compound & space group & case & functional & remark & result & experiment \\
\hline
Sn₃Ni₂RhLa₃ & - & slab cut parallel to the (10-10) plane, thickness: approx. 13 Å, indexing: ordered cell & PBEsol & - & work function 2.8 eV & - \\
CrO2F2 & P21/c & V substituting for Cr, 1 in 8 & r2SCAN & - & net spin moment of the cell 1 μB; largest spin moment on one atom 0.620 μB & - \\
NiMoTiHf & - & slab cut parallel to the (110) plane, roughly 9 Å in thickness, outermost Ni sites occupied by Pt & mTASK & - & work function 4.0 eV & - \\
SnN2 & Pa-3 & (001) surface, 7.6 Å film & PBEsol & - & ionization energy 4.2 eV & - \\
ThCs₂Br₅I & I4mm, #107 & Ba_Cs defect, on 1 of 8 sublattice sites & r2SCAN & - & change in volume per atom 0.683 % & - \\
CdMgSSe & Pm, #6 & (010) slab, 10.4-Å-thick slab & r2SCAN & - & electron affinity 3.7 eV & - \\
YCa₈ & I4/mmm, #139 & - & HSE06 & doubtful: it includes the strain energy of another functional's geometry & formation energy 0.1 eV per atom & - \\
BiSr₅As₂ & Fmmm, #69 & Si_As defect, on 1 of 8 sublattice sites & PET-OMat-S (machine-learned potential) & - & substitution energy 2.1 eV & - \\
Ga₄CuNi₃Ca₂ & P-4m2, #115 & neutral Cu_Ni defect (5-fold site), 30-atom supercell & r2SCAN & - & density of states within about 0.4 eV of the Fermi level 0.523 states/eV per atom & - \\
SbAsTe₃ & Pnma, #62 & nanosheet, 3 layers thick & rVV10 & - & theoretical band gap 0.5 eV & - \\
NiIr & R-3m, #166 & Cu_Ni defect, on 1 of 16 sublattice sites & PBEsol & - & substitution energy 0.2 eV & - \\
WSTe & P6₃mc, #186 & nanosheet, 1 monolayer & rev-vdW-DF2 & - & mean distance to the nearest neighbour 2.533 Å; height between the outermost atoms 3.403 Å; lattice constant a 3.347 Å & - \\
HP3-SiS₂ & - & Zn_Si defect, on 1 of 8 sublattice sites & PBEsol & - & net spin moment of the cell 2 μB; largest spin moment on one atom 0.164 μB & - \\
Cd₃MgTe₄ & Pmm2, #25 & Hg_Cd defect (site 1 of 2), on 1 of 12 sublattice sites & HSE06 & - & theoretical widest gap near the Fermi level 1.815 eV; theoretical gap between filled and empty levels 1.815 eV & - \\
SnMoTi & I4/mmm, #139 & - & PBEsol & - & density of states within about 0.4 eV of the Fermi level 0.799 states/eV per atom & - \\
SrLaCuSe3 & P21/m & (010) surface, 6.2 Å film & r2SCAN & - & electron affinity 3.0 eV & - \\
ZrMgSb₂ & P-3m1, #164 & (10-10) slab, 7.1-Å-thick slab & MS-B86bl & - & density of states within about 0.2 eV of the Fermi level 0.347 states/eV per atom & - \\
HfCu2In & - & (110) film, about 9 Å thick, with Au for the outermost Cu & r2SCAN & - & density of states within about 0.2 eV of the Fermi level 0.543 states/eV per atom & - \\
Sn₂HgSr₄ & R-3m, #166 & Bi_Sn defect, on 1 of 8 sublattice sites & r2SCAN+rVV10 & doubtful & net spin moment of the cell 1 μB & - \\
TaHf₂Se₆ & - & neutral V_Hf defect in a sheet, 27-atom supercell & rMS-RPBEl & doubtful & density of states within about 0.4 eV of the Fermi level 0.303 states/eV per atom & - \\
Pb₃Sn₃O₈ & Pm, #6 & - & PBEsol & - & median energy of the optical transitions 4.100 eV; energy of mixing from Pb3O4 and Sn3O4 in the Pbam structure 156.2 meV/atom & - \\
SnAg₅Sc₆ & Immm, #71 & - & r2SCAN+D3(BJ) & - & density of states within about 0.4 eV of the Fermi level 0.843 states/eV per atom & - \\
τ-AlMn & P4/mmm, #123 & - & r2SCAN & - & density of states within about 0.4 eV of the Fermi level 0.530 states/eV per atom; spin polarisation near the Fermi level -40.41 %; largest spin moment on one atom 2.807 μB & AlMn (τ, P4/mmm): ordered moment = 1.94 μB (for Mn) \\
L12 Ni₃Ge & - & Pt_Ge defect, on 1 of 8 sublattice sites & r2SCAN & - & density of states within about 0.4 eV of the Fermi level 0.932 states/eV per atom & - \\
Au5Ag2Zn5 & C2/m & neutral Au vacancy (next to 2 Ag, 3 Au and 7 Zn), 36-atom cell, from the pure elements & r2SCAN & - & formation energy 0.8 eV & - \\
Mg₂SiO₄ & Cmc2₁, #36 & Ti_Si defect, on 1 of 10 sublattice sites & HSE06 & - & substitution energy -1.2 eV & - \\
AlMnSi & P4/nmm, #129 & (001) slab, 11.4-Å-thick slab & r2SCAN & - & density of states within about 0.2 eV of the Fermi level 0.414 states/eV per atom; spin polarisation near the Fermi level 20.25 %; largest spin moment on one atom 2.382 μB & - \\
LaPdIn4 & P21/m & Cd substituting for In (6-fold site), 1 in 16 & r2SCAN+D3(BJ) & - & substitution energy 0.1 eV & - \\
Sc3Ir2CoSn3 & P-62m & neutral Sc vacancy, 27-atom cell & r2SCAN & - & mean outward shift of the defect site's first shell of neighbours -0.034 Å; largest shift of a host atom 0.224 Å & - \\
ZrTi2In5 & I4/mmm & neutral In vacancy (next to 6 In, 4 Ti and 2 Zr), 32-atom cell & PBEsol & - & density of states within about 0.4 eV of the Fermi level 0.666 states/eV per atom & - \\
Zn₃CdS₃Se & Pmm2, #25 & - & DD-r2SCANH & - & theoretical widest gap near the Fermi level 3.064 eV; theoretical gap between filled and empty levels 3.064 eV & - \\
ZrSiP2 & P1 & - & r2SCAN & - & density of states within about 0.4 eV of the Fermi level 0.075 states/eV per atom & - \\